Computed values

Q: What does r2SCAN ΔSCF on r2SCAN+rVV10 geometries give for a surface Ga atom (bonded to 4 O, and to N of the adsorbate; 0.8 Å below the adsorbate-free surface's top heavy atom) beside intact adsorbed Zr(NMe2)4 on amorphous InGaZnO4 with 6.9 OH per nm² (coverage 0.86 per nm²) (remark: its lab check passed, but had no case like this; one small patch, and a learned potential made the glass; the surface is metastable, as it has a lower form; at best metastable, as a reacted form is lower)?
A: The gallium 2p3/2 core-electron binding energy shift (ΔCEBE) from the same level in the substrate is 0.01 eV, the Ga 2p3/2 XPS shift due to initial-state effects, measured from the substrate's own peak is -0.19 eV and the core-hole screening contribution to the Ga 2p3/2 BE shift relative to the substrate signal is 0.20 eV.

Task: estimate the PBEsol ΔSCF on r2SCAN+rVV10 geometries result for a surface Ga atom (bonded to 3 N and Cl; 2.1 Å below the surface's top heavy atom; one of 12 alike) of GaN(0001) with 3/4 ML of Cl (1 ML = one per top-layer Ga atom) (remark: its lab check passed, but had no case like this; the slab has an unscreened polarization field; the slab's own field lowers the top's lines by roughly 0.2 eV against the substrate's).
Answer: gallium 2p3/2 core-electron binding energy shift (ΔCEBE) from the same level in the substrate 0.37 eV